Calculated properties

transition-state theory with Eckart tunneling on PBE0-D3(BJ)//ωB97X-D3(BJ) run on IrCl(CO)3 + NH3 → IrH(NH2)Cl(CO)3 (gas phase, oxidative addition) (remark: the same calculation in ωB97M-V missed its lab check on rates; may be far slower at low pressure) finished: log10 of the high-pressure-limit rate constant (cm³ molecule⁻¹ s⁻¹) at 100 °C = -35.8, log10 of the high-pressure-limit rate constant (cm³ molecule⁻¹ s⁻¹) at 200 °C = -31.2, log10 of the high-pressure-limit rate constant (cm³ molecule⁻¹ s⁻¹) at 300 °C = -28.0, log10 of the high-pressure-limit rate constant (cm³ molecule⁻¹ s⁻¹) at 400 °C = -25.8
r2SCAN+rVV10 run on a 6-atom Co cluster on monolayer h-BN, lowest form found, unreacted with the surface (remark: this method missed its lab check) finished: energy released per atom when isolated adatoms aggregate into the cluster (positive if exothermic) = 1.85 eV, reaction energy for cluster(N) → cluster(N−1) + isolated adatom, all adsorbed = 3.05 eV, cohesive energy per atom of the adsorbed cluster, including its bonding to the surface, vs. free atoms (positive = bound) = 2.60 eV, E_4 + E_2 − EN (adsorbed clusters, N the total number of atoms) = 3.89 eV, E_3 + E_3 − EN (adsorbed clusters, N the total number of atoms) = 4.52 eV